Calculations on a neutral Al-on-Ru antisite (site 2 of 3) in Ti2Ru3Ir3Al4 (Imm2) (24-atom cell) with SCAN yield an electronic density of states near the Fermi level (within about 0.4 eV) of 0.184 states/eV per atom.

With HISS+SOC, we obtain for the (100) surface of Ta3Al2 (P4/mbm) (10.4 Å film) an electronic density of states near the Fermi level (within about 0.2 eV) of 0.453 states/eV per atom.